Simulation summary

## hydrogenated amorphous silicon carbide (SiC:H) with 42% H (modelled as Si40C44H60), reaction Si-H + CH3OH → Si-OCH3 + H2 of one molecule with one Si-H bond, at one 1.49 Å bond picked as typical, with the attacked Si bonded to 1 H and 3 C, and the leaving H to 1 Si, with the molecule beside it, before it reacts
r²SCAN+rVV10 results
remark: the glass is a bond-switching model
distance from the attacked Si to the leaving H: 1.50 Å
distance from the attacked Si to the molecule's O: 3.31 Å
distance from the molecule's O to the transferred H: 0.97 Å
distance from the leaving H to the transferred H: 2.06 Å

## α-Al2O3, Tc at the Al position (Tc_Al), charge +3, spin 1/2, about C1 symmetry, nucleus: Al with 6 O at 1.84 to 1.95 Å, 3.35 Å from the atom with the most spin
r²SCAN on HSE06 geometries results
net spin on the atom (in its Voronoi cell): 0.005 electrons

## a free-standing (011) film of 8 cation layers cut from monoclinic (P21/c) Hf0.5Zr0.5O2, Hf and Zr in alternate planes, with 1 HCl taken up on each face per 38 Å² cell
r²SCAN+rVV10 results
remark: the same calculation in HSE06 missed its lab check; sensitive to the arrangement of H; the k-mesh can miss a band edge
ionisation energy (from the bulk band edge, face with the higher vacuum level): 8.03 eV
ionisation energy (from the bulk band edge, face with the lower vacuum level): 7.94 eV

## cubic Y2O3, Ni at the Y position (Ni_Y), charge 0, spin 1/2, on the Y site with 6 O at a mean 2.28 Å, about Ci symmetry, nucleus: Ni with 4 O at 2.00 Å, part of the defect and with the most spin
DD-PBE0 on HSE06 geometries results
remark: transition-metal guests' couplings missed their lab check; the orbital term is left out, and may be large
axial ⁶¹Ni hyperfine coupling b (A∥ = a + 2b): -57.6 MHz

## H at an interstitial site in amorphous In-Sn-Zn oxide (In:Sn:Zn = 3:1:2 at. ratio), 145-atom sample no. 3, Fermi level at the conduction band minimum, against ½H2
HSE06 hybrid DFT results
remark: a learned potential made the glass; not checked against measurements
formation energy at the most stable site (charge +1): -1.34 eV
formation energy at the most stable site (charge -1, counting only the hydride at -1): 1.21 eV
formation energy at the most stable site (charge -1, as a hydroxyl beside two trapped electrons): 0.23 eV

## oxidation of SiF3-H at its Si-H bond by HCl-containing aqueous H2O2, 3 further explicit waters, etchant at 1 mol/L, its parts already together, multistep oxidation
PBE0-D3(BJ)/SMD//B3LYP-D4 results
remark: this method missed its lab check; in ωB97M-V/SMD it lies below a neighboring minimum, so is no barrier from that side
Gibbs energy of the first transition state relative to the separated reactants (Si-O forms and H transfer, 25 °C): 38.1 kJ/mol

## wurtzite GaN, Ru at the Ga position (Ru_Ga), charge 0, spin 1/2, about Cs symmetry
r²SCAN on HSE06 geometries results
net spin on all the Ga atoms: 0.08 electrons
net spin on all the N atoms: 0.26 electrons
net spin on all the Ru atoms: 0.66 electrons

## CdTe:Al (F-43m, N_Al = 2.3×10²⁰ cm⁻³, 1.56% of Cd sites), periodic array of neutral dopants, at the undoped r2SCAN+rVV10 lattice, no spin-orbit coupling
TASK on r²SCAN geometries results
remark: the same calculation in HSE06 missed its lab check
calculated change in the band gap on doping (between the host-like band edges): -0.028 eV

## GaAs [F-43m], interstitial H at the Ga core of the Lomer edge dislocation, Burgers vector 1/2⟨110⟩, line along ⟨110⟩, glide plane (001), core structure: 5/7 ring, one defect per 16.0 Å of line
HSE06 on r²SCAN geometries results
remark: not checked against measurements; the crystal between the cell's cores is strongly sheared
most stable charge state (at the core, Fermi level 47% of the way up the gap): 1 e
most stable charge state (in the bulk, Fermi level 47% of the way up the gap): 1 e
transition level above the bulk valence band (+1/-1, in the bulk): 0.92 eV

## aqueous conversion of [La(C2O4)2(H2O)4]⁻ (dodecahedral, singlet, ligand bound by 4 carboxyl O) to [La(C2O4)2(H2O)3]⁻ (pentagonal bipyramidal, singlet, ligand bound by 4 carboxyl O), balanced by liquid water; ligand, in any protonation state: oxalate
r²SCAN-D4/SMD//B3LYP-D4 with no outer waters results
remark: not checked against measurements
standard Gibbs energy change at 25 °C: 4.5 kJ/mol

## the reaction Ru(dmpd)2* → Ru(CH3C(CH)CHC(CH2)CH3)(dmpd)* + H* on Ru(0001), dmpd: 2,4-dimethylpentadienyl
harmonic transition-state theory on RPBE//rev-vdW-DF2 results
remark: the reactant is unbound in this method, so this means little
log10 of the forward rate constant in s⁻¹ (200 °C): 10.8
log10 of the forward rate constant in s⁻¹ (300 °C): 11.2
log10 of the forward rate constant in s⁻¹ (400 °C): 11.6

## Zn4SeS3 [P-43m], F on Se's site, an ordered alloy
HSE06 hybrid DFT results
remark: the host's gap may be too narrow; this method missed its lab check
transition level above valence band (+1/-1): 2.43 eV
transition level below conduction band (+1/-1): 0.60 eV

## α-cristobalite SiO2(101) with 2.4 OSiMe3 and 2.4 OH per nm², C atom (in a molecule with no bond to the surface; bonded to H and 2 N; C-N 1.32 to 1.34 Å) of intact adsorbed 1,2,4-triazole, coverage 0.61 per nm²
r²SCAN ΔSCF on r²SCAN+rVV10 geometries results
remark: its lab check passed, but had no case like this; one of several forms of this termination
core-level C 1s binding energy (from the vacuum level of the adsorbate-free surface, calibrated to one measured line): 291.71 eV

## tetragonal TiO2 [I41/amd], anatase structure, in shear on (010) along [100], other stresses relaxed
r2SCAN meta-GGA results
stiffness of the softest long-wavelength acoustic wave (at 14% shear strain): 34.8 GPa

## subsurface interstitial O under the Ir(111) surface, the most weakly bound atom of an adsorbed layer of 15.5 O atoms/nm² (9 per cell), with the others left on the surface, most stable site 2.15 to 4.3 Å deep
r²SCAN+rVV10 on rescaled rev-vdW-DF2 geometries results
remark: the same calculation in rev-vdW-DF2 missed its lab check on pure metals; reference state: metastable, as a structure with a displaced host atom lies lower
energy relative to O on the surface: 1.99 eV

## amorphous mixed oxide of indium, gallium and zinc in the atomic proportions 1:2:1, O atom (of a hydroxyl; neighbours Ga at 1.89 Å (which has 5 O), Ga at 2.05 Å (5 O); H at 1.001 Å; 1.0 Å from the defect) at interstitial H (charge +1; as a hydroxyl; nearest metals Ga at 2.4 Å, Ga at 2.4 Å, Zn at 2.6 Å, Zn at 2.7 Å and In at 2.8 Å)
HSE06 on r²SCAN geometries results
remark: such values missed their lab check; a learned potential made the glass
quadrupole coupling C_Q of ¹⁷O: 5.06 MHz
field-gradient asymmetry η: 0.75

## cubic Sc2O3 [Ia-3], Zr at the Sc position (Zr_Sc), on the Sc site with 6 O neighbours at a mean 2.12 Å, net spin 0 μB at charge +1 and 1 μB at charge 0
r2SCAN meta-GGA results
remark: one charge is never the lowest (negative U); from an extrapolated curve; such barriers missed their lab check, and real ones can be far lower
classical capture barrier from the configuration-coordinate curves (electron capture at charge +1): 0.26 eV
Marcus capture barrier (electron capture at charge +1): 0.26 eV
Marcus capture barrier (hole capture at charge 0): 2.22 eV

## the reaction Mo((CH3)3CN)2Cl2* → Mo((CH3)3CN)2Cl* + Cl* on Mo(110) precovered with 6.8 Cl per nm², 1.75 nm² cell
RPBE//rev-vdW-DF2 results
remark: an earlier saddle may be higher; the clean surface's value is doubtful
energy of the transition state less that on the clean surface, both relative to the gas: 3.73 eV

## monoclinic ZrO2 [P21/c], Nb on Zr's site next to interstitial F, charge -2, spin 1, about C1 symmetry, nucleus: Zr with 7 O at 2.03 to 2.30 Å, 3.39 Å from the atom with the most spin
DD-PBE0 on HSE06 geometries results
net spin on the atom (in its Voronoi cell): 0.009 electrons

## hydroxylated monoclinic HfO2(-111), with 2.3 terminal OH and 2.3 bridging OH per nm², band of the C-C stretch of CH2 bonded to C and Si (mixed with the C-C stretch of CH3 bonded to C; rock of CH3 bonded to C; the lower in wavenumber of 2 such; one mode per cell) at the reacting site after the step O-H* + Si(nPr)Cl3 → O-Si(nPr)Cl2* + HCl, 1.3 nm² cell
rev-vdW-DF2 results
remark: the product may have lower forms
mean length of the stretching bonds: 1.533 Å

## 1T-HfS2 [P-3m1], Re at the Hf position (Re_Hf)
r²SCAN+rVV10 with HSE06 band edges results
remark: spin-orbit coupling matters here, and is left out; less sure for a partly filled d or f shell; a charge may not be stable
transition level above valence band (-1/-2): 1.67 eV
transition level below conduction band (-1/-2): 0.19 eV

## tetragonal Ru2Al3 [I4/mmm], vacancy-mediated Na diffusion, on Al's site, paired with a vacancy of Al
optB86b-vdW on r²SCAN geometries results
remark: not checked against measurements
solute-vacancy binding energy (positive if they attract): 0.25 eV

## decomposition of chemisorbed or physisorbed AlClF2 to surface-bound AlClF and F on Al/Ru-terminated RuAl(110)
RPBE//rev-vdW-DF2 results
remark: the top lies below the separated reactants or products
activation barrier from the adsorbed reactant: 0.53 eV
energy of the transition state relative to the gas-phase reactant: -0.64 eV

## gas-phase dissociation In(OH)(Me-amd)2 → In(OH)(Me-amd) + Me-amd, Me-amd: N,N'-dimethylacetamidinato
r²SCAN-D4//ωB97X-D3(BJ) results
remark: not checked against measurements
bond dissociation energy at 0 K: 3.02 eV